Simulation summary

Compound & Symmetry & Case & Functional & Work function [eV] \\
\hline
Au1 La1 Pt1 Si2 & - & slab cut parallel to the (100) plane, thickness t ≈ 11 Å (ordered-cell indices), Pd substitution at the outermost Au sites & DFT-PBEsol & 4.0 \\
Br4 Cs2 I2 Tc1(100) slab & I4/mmm, tetragonal & 15.5 Å thin film & rev-vdW-DF2 & 5.5 \\